We ran r2SCAN+rVV10 on the tetragonal polymorph of ZrO2 (P42/nmc) with 6.25% of its cation sites taken by Ge and 6.25% by Ce (stress-free, one quasi-random Zr28Ge2Ce2O64 cell) and found that its average AIM (Bader) charge of Ge is 2.48 e, its average AIM (Bader) charge of Zr is 2.70 e, its average AIM (Bader) charge of Ce is 2.43 e and its average AIM (Bader) charge of O is -1.33 e. We ran r2SCAN+rVV10 on the tetragonal polymorph of Hf0.5Zr0.5O2 (P42/nmc) with 6.25% of its cation sites taken by Ge and 6.25% by Ce (stress-free, one quasi-random Hf14Zr14Ge2Ce2O64 cell) and found that its average AIM (Bader) charge of Ge is 2.48 e, its average AIM (Bader) charge of Hf is 2.74 e, its average AIM (Bader) charge of Zr is 2.70 e, its average AIM (Bader) charge of Ce is 2.43 e and its average AIM (Bader) charge of O is -1.34 e.